Calculated properties

Bi2 Mg2 Sr1 (P-3m1) was studied in r2SCAN+rVV10, where its electron occupation of the 6s subshell per bismuth atom equals 1.8, its VBM-referenced center of mass of the occupied Bi 6s partial DOS equals -10.50 eV, its electron occupation of the 6p subshell per bismuth atom equals 4.9 and its VBM-referenced center of mass of the occupied Bi 6p partial DOS equals -1.92 eV.
C12H16OSi (P21) was studied in r2SCAN+rVV10, where its electron occupation of the 2p subshell per oxygen atom equals 4.6 and its VBM-referenced center of mass of the occupied O 2p partial DOS equals -4.12 eV.
Within DFT-r2SCAN, Ag3 Au1 Sr3 (C2/m) is found to have an electron occupation of the 4d subshell per silver atom of 9.9, an occupied Ag 4d band center relative to the Fermi level of -5.00 eV, an electron occupation of the 5d subshell per gold atom of 9.9 and an occupied Au 5d band center relative to the Fermi level of -4.56 eV.
Within r2SCAN+rVV10, Sr2P7I (P213) is found to have an electron occupation of the 3p subshell per phosphorus atom of 3.6, an electron occupation of the 5p subshell per iodine atom of 5.6 and a VBM-referenced center of mass of the occupied I 5p partial DOS of -2.22 eV.